Task: estimate the r2SCAN+SOC result for a K atom occupying a Ba lattice site (site 1 of 2) in Ba2CuPt in R3m (site fraction 1/14) (remark: doubtful: it includes the strain energy of another functional's geometry).
Answer: substitution energy 0.89 eV

Task: estimate the rVV10 result for a Ge atom occupying a Bi lattice site in AlBiO3 in P4mm (site fraction 1/8) (remark: doubtful: it includes the strain energy of another functional's geometry).
Answer: substitution energy 1.46 eV

Q: What does SevenNet-0+D3(BJ) (machine-learned potential) give for a Te atom occupying a S lattice site (site 2 of 3) in In2S3 (indium(III) sulfide) in P1 (site fraction 1/21) (remark: doubtful: this method may have relaxed the cell to another structure than the given one)?
A: The substitution energy is 0.81 eV.

Q: What does DFT-r2SCAN give for a N atom occupying an O lattice site (site 4 of 4) in O8ScTa2Y in C2 (site fraction 1/16)?
A: The substitution energy is 5.39 eV.

Q: What does DFT-HSE06 give for a Sn atom occupying a Zn lattice site in AuC2Ti4Zn in P-6m2 (site fraction 1/4)?
A: The substitution energy is -1.38 eV.

Task: estimate the DFT-r2SCAN result for Cd substituting for Mg (next to 4 Ir, 4 Li and 6 Mg) in Li2MgIr in P-43m (1 in 8).
Answer: substitution energy 0.48 eV

Task: estimate the DFT-r2SCAN result for a Sb atom occupying a Sn lattice site (site 2 of 2) in Ge5Sn in P1 (site fraction 1/6).
Answer: substitution energy 0.63 eV

Q: What does DFT-HSE06 give for a Se atom occupying a S lattice site (site 1 of 3) in Ag2CdS4Si in Pmn21 (site fraction 1/16) (remark: doubtful: it includes the strain energy of another functional's geometry)?
A: The substitution energy is 0.21 eV.